First-principles data

| Crystal | Symmetry | System | Functional | Remark | Result |
|---|---|---|---|---|---|
| AuMn₂N (11-20) surface | R-3m | slab thickness = 4.3 Å | PBEsol+SOC | doubtful | DOS near E_F (about ±0.2 eV) 0.656 states/eV per atom; highest spin moment of any atom 3.249 μ_B; maximum absolute m_orb over all atomic sites 0.027 μ_B |
| Au₂Mg₈Pd (001) surface | Immm | slab thickness = 12.5 Å | DFT (LDA) | - | DOS near E_F (about ±0.2 eV) 0.376 states/eV per atom |
| BiIrO₄ (001) surface | P2₁/c | slab thickness = 7.3 Å | DFT-PBEsol | - | DOS near E_F (about ±0.2 eV) 0.627 states/eV per atom |
| Ti2TaGe6 | C222 | (001) surface, 20.2 Å film | rev-vdW-DF2 | - | DOS near E_F (about ±0.2 eV) 0.552 states/eV per atom |